Calculated properties

Within rev-vdW-DF2 on r²SCAN+rVV10 geometries, one Kr atom in amorphous LaAlO3 (remark: not checked against measurements; a learned potential made the glass; in some cells a lower path may be missing, or the energy may include a settling of the glass, or what the saddle joins is unconfirmed, or the barrier is only a lower bound for its path, or counted from a lower form of the glass) is found to have a barrier to diffusion (highest point of the easiest path through the glass, relative to the lowest site, median over 5 cells) of 2.82 eV.